Calculated properties

| formula | system | functional | remark | Gibbs energy of the sixth transition state relative to the separated reactants (H transfer, 25 °C) [kJ/mol] | Gibbs energy of the seventh transition state relative to the separated reactants (H transfer, 25 °C) [kJ/mol] | Gibbs energy of the ninth transition state relative to the separated reactants (Si-N breaks, 25 °C) [kJ/mol] |
|---|---|---|---|---|---|---|
| rupture of the Si–N linkage of Si(NH2)2F–NHSiH3 (a molecular model of silicon nitride) on reaction with the F⁻ ion in water | associative pathway, 6 additional explicit waters, etchant concentration 1 mol/L | ωB97M-V/SMD//B3LYP-D4 | this method missed its lab check; in ωB97M-V/SMD it lies below a neighboring minimum, so is no barrier from that side | -2.7 | 27.2 | 26.4 |